DFT results

Formula; Symmetry; Method; Result; lab value
NbO; P4/nmm; r2SCAN; "density 7.779 g/cm³; mean distance to the nearest neighbour 2.172 Å; lattice constant a 2.861 Å; lattice constant c 5.682 Å; mean distance from the Nb site to its 6 nearest neighbours 2.330 Å"; NbO (Pm-3m): density = 7.3 g/cm³ (X-ray)
Cr₃O₅Sr₂; Cmmm, no. 65; r2SCAN; "density 4.847 g/cm³; mean distance to the nearest neighbour 2.128 Å; lattice constant a 4.004 Å; lattice constant b 20.12 Å; lattice constant c 3.498 Å; mean distance from the Cr site to its 4 nearest neighbours 2.000 Å"; -
Co₅Rh; P-62m, no. 189; PBEsol; "density 9.993 g/cm³; mean distance to the nearest neighbour 2.477 Å; lattice constant a 4.349 Å; lattice constant c 4.033 Å; mean distance from the Rh site to its 12 nearest neighbours 2.510 Å"; -
C₆CuF₅; Cmcm, no. 63; HSE06+D3; "density 2.515 g/cm³; mean distance to the nearest neighbour 1.396 Å; lattice constant a 10.24 Å; lattice constant b 11.09 Å; lattice constant c 5.364 Å; mean distance from the Cu site to its 2 nearest neighbours 1.994 Å"; -